[r2SCAN molecular dynamics] tungsten diselenide, primary knock-on selenium atom, 2H polytype, 3-fold W-coordinated, 150-atom supercell at 0 K, r2SCAN+rVV10 lattice constants, recoil ~3° off a bond axis, pointing away from that neighbour, 98° from the nearest bond direction, 133° from the c axis, impact parameter 2.3 Å to the Se atom 3.0 Å ahead, single trajectory at a 10.9 eV recoil: potential energy over the perfect crystal's (at 61.47 fs) = 7.76 eV, potential energy over the perfect crystal's (at 95.54 fs) = 9.54 eV, potential energy over the perfect crystal's (at 140.54 fs) = 9.11 eV, potential energy over the perfect crystal's (at 208.04 fs) = 8.31 eV, potential energy over the perfect crystal's (at 313.04 fs) = 8.86 eV, potential energy over the perfect crystal's (at 463.04 fs) = 8.44 eV
[HSE06-D3(BJ) on r2SCAN+rVV10 geometries] one C atom on ML h-BN (freestanding, no defects) (remark: r2SCAN+rVV10 missed the one such barrier measured; bonds of the sheet break open; a trap on the path costs more to leave; the atom probably desorbs more easily than it passes; assumes that the spin changes freely; partly strain, at r2SCAN+rVV10's lattice constant): barrier to pass through the sheet from where it lands = 1.95 eV
[RPBE on r2SCAN geometries] Ru(0001), with a quarter layer of O in hcp hollows (2×2), recoil ejection of Ru from the surface, Ru given momentum along the outward surface normal, 9 Ru-Ru bonds to the rest of the surface, Δz = 1.23 Å below the highest atom, 1.01 nm² cell, 0 K (remark: the same calculation in r2SCAN missed its lab check on differences between elements' cohesive energies): frozen-atom removal energy (to take neutral Ru far away with every atom frozen) = 6.84 eV
[transition-state theory with Eckart tunneling on ωB97M-V//ωB97X-D3(BJ)] gas-phase reaction Hf(CH3O)(MeCp)2(CH3) + HOSiH2OSiH2OH → Hf(OSiH2OSiH2OH)(MeCp)2(CH3) + CH3OH, path: proton relay through the neighboring OH; second reactant: a molecular model of a pair of neighbouring silanols; surface modeled: silica (remark: not checked against measurements; the direct proton transfer may be lower; overstated, as the saddle lies below the reactants): log10 of the rate constant in cm³ molecule⁻¹ s⁻¹ (100 °C, high-pressure limit) = -18.4, log10 of the rate constant in cm³ molecule⁻¹ s⁻¹ (200 °C, high-pressure limit) = -18.5, log10 of the rate constant in cm³ molecule⁻¹ s⁻¹ (300 °C, high-pressure limit) = -18.5, log10 of the rate constant in cm³ molecule⁻¹ s⁻¹ (400 °C, high-pressure limit) = -18.5
[r2SCAN+rVV10//rev-vdW-DF2] the reaction Cu(P(CH3)3)(acac)(g) + 7 AlH(CH3)2(g) → CuAl2(s) + Al(acac)(CH3)2(g) + 4 Al(CH3)3(g) + P(CH3)3(g) + 7/2 H2(g), acac: acetylacetonate (remark: this method missed its lab check, putting depositions too far uphill): electronic reaction energy = -6.48 eV, reaction free energy with each gas at 1 bar (200 °C) = -6.40 eV, reaction free energy with each gas at 1 bar (300 °C) = -6.42 eV, reaction free energy with each gas at 1 bar (400 °C) = -6.43 eV
[PBEsol] Nb (space group Im-3m), Sn on Nb's site at the 1/2⟨111⟩ screw dislocation, Burgers vector 1/2⟨111⟩, line along ⟨111⟩, one defect per 8.5 Å of line: distance from Sn to its nearest atom (at the core) = 2.81 Å, Löwdin charge of Sn (at the core) = -0.36 e, distance of its best site from the core's centre = 3.2 Å, excess Voronoi volume of its best site in the clean core = 0.8 %
[r2SCAN+rVV10//rev-vdW-DF2] dissociation of adsorbed SiH3Cl into SiH3* and Cl* on the Ru/Si-terminated (110) surface of CsCl-type RuSi at a F precoverage of 12.3 nm⁻², A = 0.97 nm² (remark: the same calculation in rev-vdW-DF2 missed its lab check on clean surfaces' barriers; the layer has a lower arrangement that the search missed; the barrier may be far too high, as the path may not begin at the reactant's lowest pose; the surface itself rearranges; counts from the reactant's rearranged layer; the top may be too high, as its layer is in a higher form than the reactant's; may include a further rebuilding of the surface; only an estimate, as no saddle converged): energy of the transition state relative to the gas-phase reactant = 1.01 eV
[r2SCAN ΔSCF on r2SCAN+rVV10 geometries] a-SiO2 (4.1 OH/nm²), W atom (in Cl4W; bonded to 4 Cl, and to 2 O of the surface) of the adsorbed product of the step O-H* + O-WCl5* → (O)2WCl4* + HCl (earlier: WCl6 binds at O-H and loses Cl as HCl), adsorbed at a surface density of 0.69 × 10¹⁴ per cm² (remark: not checked against measurements; one small patch, and a learned potential made the glass; the surface is metastable, as it has a lower form; the product may have lower forms; less sure, as electrons probably drifted into a level that the hole pulls down; less sure for a transition metal in a compound): core-level W 4f7/2 binding-energy shift (relative to W bonded to 6 Cl in gaseous WCl6) = -0.79 eV, final-state (screening) part of the W 4f7/2 shift (relative to W bonded to 6 Cl in gaseous WCl6) = -0.67 eV
[r2SCAN ΔSCF] metal-insulator-metal stack (monoclinic HfO2(001), Ti3AlC(001) electrodes), C atom (bonded to 6 Ti at 2.01 to 2.16 Å; 4.1 Å from the defect's centre; 2.0 Å into the electrode from the electrode's outer plane) at F on C's site (2.1 Å into the electrode from the electrode's outer plane) in a stack (remark: atoms' shifts narrowly missed their lab check; one small model of the interface; includes a wider rearrangement of the stack; the stack's own moments are left out): core-level C 1s binding energy (from the Fermi level, calibrated to one measured line) = 282.09 eV, core-level C 1s binding-energy shift (relative to the mean line inside the electrode without the defect) = 0.11 eV
[HSE06] Si on Ga's site with added H near the interface of Al2O3 on GaN(0001), at a depth of 0.9 Å in GaN, measured from interface 1 between its Ga face (0001) and Al2O3 (remark: one site in one model; the passivant doesn't stay bonded at the defect): net spin moment (charge state +1) = 1 μB, largest Hirshfeld spin of one atom, on H (charge state +1) = 0.49 μB
[PBEsol] cubic nickel (space group Fm-3m, #225), sheared along [-1-12] on (111), cell otherwise free to relax (remark: past the first instability in PBEsol): shortest Ni-Ni distance (among the unstrained crystal's neighbours, at the highest stress) = 2.3 Å, longest Ni-Ni distance (among the unstrained crystal's neighbours, at the highest stress) = 2.70 Å
[DD-r2SCAN] orthorhombic hafnia (space group Pca21, #29), substitutional Al on the Hf site, total magnetic moment 1 μB for q = 0 and 0 μB for q = -1 (remark: the same atoms are lower as another defect): mass-weighted displacement ΔQ between the charge states (0/-1) = 3.58 amu^½ Å, largest displacement of an atom between the charge states (0/-1) = 0.21 Å
[PBEsol] single Ti adatom on monolayer MoS2 under 1.5% of biaxial tension (remark: the same calculation in r2SCAN+rVV10 missed its lab check on metal adatoms; the adatom is metastable, as it's lower once it enters or rearranges the surface; functionals disagree on its spin): adsorption energy from the free atom (negative if bound) = -3.323 eV
[PBEsol] bixbyite indium(III) oxide, substitutional Ca on the In site, +1 charge state, on the C2 indium site: on-site force constant of Ca (softest direction) = 9.9 eV/Å², on-site force constant of Ca (intermediate direction) = 13.4 eV/Å², on-site force constant of Ca (stiffest direction) = 16.0 eV/Å²
[rev-vdW-DF2] β-Si3N4(0001) with 6.0 NH2/nm² and 6.0 NH/nm², band of the Si-N stretch of NH2 bonded to Si (mixed with the bend of NH bonded to two Si; motion of the slab's own bonds; 2 modes per cell) at the reacting site after the step N-HfCl3* + NH3 → N-HfCl2(NH2)* + HCl (earlier: HfCl4 binds at N-H and loses Cl as HCl), simulation cell of 1.5 nm² (remark: such values missed their lab check in r2SCAN+rVV10; the product may have lower forms): harmonic wavenumber (intensity-weighted mean) = 812 cm-1
[r2SCAN] O_i defect in amorphous Ga-Zn oxide, cation ratio Ga:Zn = 5:1, site where the 0 charge state forms a peroxide anion, each O coordinated to two Ga, at 1.94 and 2.03 Å for one O and 1.91 and 2.08 Å for the other (remark: a learned potential made the glass; not checked against measurements, and a related check on crystals missed; a single hole may be bound too weakly; one site in one model; a lower form of another sort isn't counted): transition level above valence band (-1/-2) = 0.20 eV
[RPBE//rev-vdW-DF2] Ir(C2H4)2Cp adsorbed on Ir(211) precovered with 1.6 (Cp) per nm², A = 1.82 nm² (remark: the same calculation in rev-vdW-DF2 missed its lab check on clean surfaces): formation energy (against Ir(C2H4)2Cp(g)) = 0.70 eV, change in adsorption energy from the clean surface (positive if weaker) = 3.04 eV
[B3LYP-D4/C-PCM] first transition state in the aqueous oxidation of the Si-Sb bond of Si(OH)3-SbH2 (a cluster model of antimony-doped silicon) by H2O2, 3 further explicit waters, etchant at 1 mol/L, multistep oxidation; at this point: Si-O forms and H transfer: Si-Sb distance (bond to the leaving group) = 2.617 Å, magnitude of the imaginary frequency = 479 cm-1, Si-O distance (forming bond) = 1.993 Å, angle between the forming bond and the bond to the leaving group = 85 degrees
[PBEsol] titanium mononitride (space group Fm-3m, #225), ordered alloy with zirconium at a site fraction x = 1/8 on the titanium sublattice, neutral Ti7ZrN8 cell of symmetry Fm-3m, in tension along [100], other stresses relaxed: true tensile stress (at 13.8% tensile strain) = 34.2 GPa, true tensile stress (at 15% tensile strain) = 34.1 GPa, true tensile stress (at 17.5% tensile strain) = 33.4 GPa, true tensile stress (at 20% tensile strain) = 32.3 GPa
[PBEsol] wurtzite Zn0.67Mg0.33O doped with La (8.33% of cation sites), charge-compensated by cation vacancies (4.17% of cation sites), fully relaxed, one Zn26Mg16La4O48 SQS, uniform switching through the layered hexagonal (P6_3/mmc) structure (remark: not checked against measurements; includes an atom's hop to another site): spontaneous polarization (half the charge switched along c) = 80.9 μC/cm²
[PBEsol] polar Pca2₁ phase of HfO2 with 12.5 cat.% Al and 6.25 cat.% Mo, σ = 0, one Hf26Al4Mo2O64 SQS supercell, coherent polarization reversal with polar/spacer layer exchange (remark: the same calculation in r2SCAN+rVV10 missed its lab check; real films switch at far lower fields): intrinsic coercive field from the path's steepest slope (forward) = 7.1 MV/cm, intrinsic coercive field from the path's steepest slope (backward) = 10.6 MV/cm
[r2SCAN+rVV10] Rh(001)/P4mm-PbZr0.5Ti0.5O3(001)/Rh(001) junction in short circuit, 16 cation planes thick, ending in (Zr,Ti)O2 below and PbO above, ordered alloy, fcc Rh strained to fit the film, single domain, polarized away from the top interface (remark: not checked against measurements): mean out-of-plane polar cation-anion offset in the bulk = 0.42 Å
[detailed balance with unit sticking on optB88-vdW//rev-vdW-DF2] SiCl3N(CH3)2 adsorbed on the Si-terminated HfSi(210) surface (b < c < a) (remark: the same calculation in rev-vdW-DF2 missed its lab check on binding energies): log10 of the desorption rate constant in s⁻¹ (200 °C) = 8.3, log10 of the desorption rate constant in s⁻¹ (300 °C) = 10.0, log10 of the desorption rate constant in s⁻¹ (400 °C) = 11.2
[r2SCAN] a-In-Ga-O (cation ratio In:Ga = 1:1), O atom (bonded to 3 In and 1 Ga; 2.69 Å from the defect) at an O vacancy holding two H (charge +2; as one H on metal and a hydroxyl; the missing O was bonded to 2 In and 1 Ga; nearest metals Ga at 1.8 Å, In at 2.3 Å, In at 2.9 Å, In at 3.7 Å and Ga at 3.7 Å) (remark: not checked against measurements; a learned potential made the glass; without the cell's charged background, about 0.2 eV higher per unit of positive charge; with the core hole its sign may differ): initial-state O 1s binding-energy shift (relative to its element's mean in the defect-free film) = 1.02 eV, initial-state O 1s binding-energy shift (relative to the same atom without the defect) = 0.46 eV
[RPBE ΔSCF on r2SCAN+rVV10 geometries] uncovered (111) face of aluminum, surface Al atom (bonded to 6 Al, and to 2 Co of the adsorbate; 0.7 Å above the adsorbate-free surface's top heavy atom) beside the adsorbed product of the step CCTBA → CO* + C11H10Co2O5* (CCTBA dissociates at its Co-C bond), adsorbed at a surface density of 0.91 × 10¹⁴ per cm² (remark: its lab check passed, but had no case like this; the product may have lower forms): core-level Al 2p3/2 binding energy (from the Fermi level, calibrated to one measured line) = 72.98 eV, core-level Al 2p3/2 binding-energy shift (relative to the substrate's own line) = 0.33 eV
[HSE06 band edges on the r2SCAN+rVV10 line-up] a shorted capacitor of tetragonal (P4mm) BaTiO3 (001) between Ru(0001) electrodes, 11 cation planes thick, ending in BaO, hcp Ru strained to fit the film, single domain (remark: this method missed its lab check; an interface reacted): electron barrier (interface that the polarization points away from) = 0.93 eV, electron barrier (interface that the polarization points toward) = 1.11 eV, hole barrier (interface that the polarization points away from) = 2.40 eV, hole barrier (interface that the polarization points toward) = 2.22 eV
[r2SCAN+rVV10] HfO2 (Pca2₁) doped with Sn at 6.25% of the cation sublattice, Hf30Sn2O64 SQS supercell, one configuration, matched to the polar phase's (001) plane at -2% biaxial strain, own lowest-energy orientation: volume per cation site = 33.11 Å³, mean in-plane stress (positive if tensile) = -0.5 GPa
[LAK on r2SCAN geometries] a-Ga-Zn-O (cation ratio Ga:Zn = 2:1), O atom (neighbours Ga at 1.89 Å (which has 5 O), Zn at 1.91 Å (4 O), Ga at 1.92 Å (5 O); 3.2 Å from the defect) at interstitial H (charge -1; as H on metal; nearest metals Ga at 1.6 Å, Zn at 1.8 Å, Ga at 3.0 Å, Ga at 3.1 Å and Ga at 3.2 Å) (remark: such values missed their lab check; a learned potential made the glass; usually not the lowest form at this charge; includes a lasting rearrangement of the glass): quadrupole coupling C_Q of ¹⁷O = 4.20 MHz, field-gradient asymmetry η = 0.22
[HSE06] wurtzite AlN (space group P63mc), O on N's site next to Y on Al's site, charge 0, spin 1/2, about C1 symmetry, nucleus: N with 4 Al at 1.86 to 1.91 Å, 1.91 Å from the atom with the most spin (remark: this charge is never the stable one): principal ¹⁴N hyperfine value (smallest in size) = 40.1 MHz, principal ¹⁴N hyperfine value (middle in size) = 40.4 MHz, principal ¹⁴N hyperfine value (largest in size) = 48.0 MHz, core-polarization part of the isotropic ¹⁴N hyperfine coupling = -1.70 MHz
[PBEsol ΔSCF on HSE06 geometries] SiO2 on the polar faces of GaN, Si atom (bonded to 3 O at 1.62 to 1.64 Å and 1 Si at 2.37 Å; 1.4 Å from the defect's centre; 3.5 Å into the amorphous SiO2 from the interface at the Ga face (0001) of GaN) at an O vacancy (charge 0; 2.5 Å into the amorphous SiO2 from the interface at the Ga face (0001) of GaN) in a stack (remark: atoms' shifts narrowly missed their lab check; one small model of the interface; the frozen core made Si's shifts 12% too large in test molecules): core-level Si 2p binding-energy shift (relative to the mean line inside the amorphous SiO2 without the defect) = -1.12 eV, initial-state part of the Si 2p shift (relative to the mean line inside the amorphous SiO2 without the defect) = -0.58 eV, final-state (screening) part of the Si 2p shift (relative to the mean line inside the amorphous SiO2 without the defect) = -0.54 eV
[PBEsol on HSE06 geometries] HfZrO4 (space group Pc), Sc on Hf's site next to Sc on Hf's site, polar orthorhombic phase, Hf and Zr in alternate (001) planes, charge -1, spin 1/2, about C1 symmetry, nucleus: O with 2 Zr at 2.04 to 2.14 Å and 1 Hf at 2.15 Å, 2.77 Å from the atom with the most spin (remark: this charge is never the stable one): isotropic ¹⁷O hyperfine coupling a = -3.73 MHz, axial ¹⁷O hyperfine coupling b (A∥ = a + 2b) = -4.82 MHz, quadrupole coupling eQVzz/h of ¹⁷O = 1.82 MHz, net spin on the atom (in its Voronoi cell) = 0.029 electrons
[HSE06 on r2SCAN geometries] amorphous In-Ga-Zn oxide (In:Ga:Zn = 2:1:1), Ga atom (bonded to 4 O; 3.37 Å from the defect) at an O vacancy holding one H (charge +1; as H on metal; the missing O was bonded to 3 In and 1 Zn; nearest metals In at 2.0 Å, Zn at 2.0 Å, In at 2.3 Å, In at 2.4 Å and Ga at 3.2 Å) (remark: such values missed their lab check; a learned potential made the glass): quadrupole coupling C_Q of ⁷¹Ga = 18.5 MHz